Calculated properties

| Crystal | Symmetry | System | Theory | Remark | Computed minimum direct band gap [eV] | measured |
|---|---|---|---|---|---|---|
| Ca3In2As4 | Pnnm | - | PBE0@PBE | - | 1.444 | - |
| AsBiK6 | P4/mmm, No. 123 | - | DFT (LDA) | - | 0.499 | - |
| GaN (gallium nitride) | - | +1% (0001) biaxial strain | PBE0@PBE | - | 3.742 | unstrained GaN (2H, P63mc): band gap 3.4 eV |
| ordered Ge0.75Si0.25 | R3m, No. 160 | +2.4% [0001]/[11-20] shear strain | B3LYP | - | 1.342 | - |
| Al2BaO6Zr | R32, No. 155 | - | PBE0@PBE | - | 5.736 | - |
| xenotime-type lutetium phosphate | - | - | DFT-PBEsol | - | 5.931 | band gap 8.3 eV |
| cubic cesium tin iodide | Pm-3m, No. 221 | -2.4% (111) biaxial strain | DFT-PBEsol | doubtful: the gap is so narrow that the bands may be crossed or inverted | 0.038 | - |
| Ge3PbTe4 | Cm, No. 8 | - | DFT-r2SCAN | - | 0.715 | - |